crystal	space group	system	method	remark	result
Na₅WSbSe₂S₆	P2	-	r2SCAN meta-GGA	-	heat of formation -0.95 eV atom⁻¹
Tl₂Mg₁₅Be₁₅S₃₂	P4̄	-	r²SCANh	-	theoretical E_gap with SO coupling 1.26 eV; density ρ 2.68 g/cm³; formation energy ΔEcp relative to the most competing phases 99 meV per atom
Pd₇PtIn₂Al₂	Pm	(001) surface plane	RPBE	on the first side of (001), C next to Pd, O to In and Pd	RPBE energy barrier for dissociative chemisorption of CO₂(g) 2.08 eV; RPBE dissociative adsorption energy of CO₂ (adjacent fragments) 1.61 eV; DFT-RPBE transition state energy for dissociative chemisorption of CO₂ 2.08 eV
ZrTaC2	P63/mmc	(11-28) surface	r2SCAN meta-GGA	-	surface energy per unit area 2.49 J m-2
La2Pd	C2/m	-	r2SCAN meta-GGA	-	volume per atom 30.4 Å³ per atom
MgHfAs₂	I4₁/amd	-	r2SCAN meta-GGA	-	volume per atom 20.4 Å³ per atom
Mg₂₉In₂Te₃₂	P4̄2m	-	r²SCAN+rVV10	-	total magnetic moment per atom 0.00 μ_B/atom
PrZr2Ir2	I4/mmm	-	r2SCAN meta-GGA	-	shear modulus G 35 GPa; Young's modulus 97 GPa
Ni₆Ge₃Sb	Amm2	-	r2SCAN meta-GGA	-	shear modulus G 65 GPa; Young's modulus 171 GPa
Ti₂ZnSb₃	Fmm2	-	r2SCAN meta-GGA	-	theoretical bandgap energy 0.00 eV
Mn₇Ni₅Al₄	P4̄3m	-	r2SCAN meta-GGA	-	bulk modulus 125 GPa
Ti₆C₅Sb	P6₃/mmc	-	r2SCAN meta-GGA	-	heat of formation -0.91 eV atom⁻¹
Ni₂₁Cd₂In₄SbN₇	P4/mmm	-	r2SCAN meta-GGA	-	bulk modulus 200 GPa
ThRuC₂	P4₁	(113) surface plane	r2SCAN meta-GGA	-	surface energy per unit area 1.65 J m-2
TiCu₂Al₂Si₃P₈	P4̄	-	r2SCAN meta-GGA	-	density ρ 3.08 g/cm³; cohesive energy 4.23 eV atom⁻¹
GaSbSe	Pbam	-	HSE06 hybrid DFT	-	theoretical min. direct gap 1.77 eV; theoretical E_gap with SO coupling 1.61 eV
MnIr₃Ga₂	Immm	(011) surface plane	r2SCAN meta-GGA	-	surface energy per unit area 2.26 J m-2
MgSb2	Immm	(101) surface	r²SCAN+rVV10	-	surface energy per unit area 0.41 J m-2
Ti₂TaAu₂B₄	P3̄m1	-	r2SCAN meta-GGA	-	volume per atom 11.8 Å³ per atom
CrPt₂	I4/mmm	-	r2SCAN meta-GGA	-	theoretical bandgap energy 0.00 eV
YGaSe₂	R3̄m	-	DD-r²SCANH with spin-orbit coupling	-	energy by which the lowest direct gap exceeds the band gap with the DD-r2SCANH functional 1.04 eV
TlReTcO8	P-1	-	r²SCAN+rVV10	-	bulk modulus 17 GPa
CaMgGeO₄	Pnma	-	r2SCAN meta-GGA	-	heat of formation -2.69 eV atom⁻¹
Ca₅Cd₃O₈	R3̄m	-	r²SCAN+rVV10	-	density ρ 5.20 g/cm³; formation energy ΔEcp relative to the most competing phases 2 meV per atom; cohesive energy 4.92 eV atom⁻¹